Calculated properties

F19 Mg1 O5 V6 in P1 was studied in hybrid DFT (HSE06), where its theoretical band gap equals 2.98 eV. Rb4Te2S5 in Cm was studied in hybrid DFT (HSE06), where its theoretical band gap equals 2.18 eV. Within hybrid DFT (HSE06), F6 Mn2 Zn1 in Pnnm is found to have a theoretical band gap of 4.79 eV. Within DFT (r2SCAN), Rh6Zn5As in Immm is found to have a theoretical band gap of 0.00 eV. K3TlCe3S8 in R-3m was studied in hybrid DFT (HSE06), where its theoretical band gap equals 0.77 eV. C2 Ga1 Hf4 P1 in P6̄m2 was studied in DFT (r2SCAN), where its theoretical band gap equals 0.00 eV. Within DFT (r2SCAN), Ni2Ru in C2/m is found to have a theoretical band gap of 0.00 eV. Within hybrid DFT (HSE06), Bi2 K3 Pu1 Se6 in C2/m is found to have a theoretical band gap of 2.38 eV. Within DFT (r2SCAN), Bi3 Mg1 O8 Zn2 in P1̄ is found to have a theoretical band gap of 0.00 eV. Br8 Sn3 V1 in R3̄m was studied in hybrid DFT (HSE06), where its theoretical band gap equals 2.62 eV. Al4 Ca1 La1 in F4̄3m was studied in DFT (r2SCAN), where its theoretical band gap equals 0.00 eV. Within hybrid DFT (HSE06), Ce2 In1 Rb3 Se6 in C2/m is found to have a theoretical band gap of 2.29 eV.